DFT results

compound; theory; remark; result
amorphous Ag14Te86; r2SCAN+rVV10; "a learned potential made the glass; this method failed its lab check; its conductivities tend to be low"; "Allen–Feldman κ at 100 K 0.161 W/(m K); Allen–Feldman κ at 150 K 0.167 W/(m K); Allen–Feldman κ at 200 K 0.170 W/(m K); Allen–Feldman κ at 250 K 0.171 W/(m K); Allen–Feldman κ at 400 K 0.172 W/(m K); Allen–Feldman κ at 500 K 0.172 W/(m K)"
SiO₂-B₂O₃ glass (32.5 mol% B₂O₃, balance SiO₂); r2SCAN+rVV10; "a learned potential made the glass; the cells have voids"; "compressional wave velocity 4.52 km/s; transverse sound velocity 2.70 km/s"